compound & space group & theory & result \\
\hline
BaMgZn₂Ga₂ & P-3m1 & r²SCAN & mean Bader charge on barium atoms 1.17 e; mean Bader charge on magnesium atoms 1.57 e; mean Bader charge on zinc atoms -0.58 e; mean Bader charge on gallium atoms -0.79 e \\
KInF3 & C2/m & r²SCAN & mean Bader charge on potassium atoms 0.90 e; mean Bader charge on indium atoms 1.52 e; mean Bader charge on fluorine atoms -0.81 e \\
Fe5Co2 & I4/mmm & r²SCAN & mean Bader charge on iron atoms 0.05 e; mean Bader charge on cobalt atoms -0.13 e \\
Cu₂TiS₃ & Cmc2₁ & r²SCAN & mean Bader charge on copper atoms 0.59 e; mean Bader charge on titanium atoms 1.75 e; mean Bader charge on sulfur atoms -0.98 e \\
SrB₂O₄ & Pbcn & r²SCAN & mean Bader charge on strontium atoms 1.68 e; mean Bader charge on boron atoms 2.42 e; mean Bader charge on oxygen atoms -1.63 e \\
Y₂OS₂ & P2₁/c & r²SCAN & mean Bader charge on yttrium atoms 2.11 e; mean Bader charge on oxygen atoms -1.44 e; mean Bader charge on sulfur atoms -1.39 e \\
C₂₆H₃₄Ag₂N₁₀O₆ & P-1 & r2SCAN+rVV10 & mean Bader charge on silver atoms 0.64 e; mean Bader charge on carbon atoms 0.50 e; mean Bader charge on oxygen atoms -1.23 e; mean Bader charge on nitrogen atoms -1.31 e; mean Bader charge on hydrogen atoms 0.18 e \\
Sc₅RhPt₄ & P4/mmm & r²SCAN & mean Bader charge on scandium atoms 1.66 e; mean Bader charge on rhodium atoms -1.56 e; mean Bader charge on platinum atoms -1.69 e \\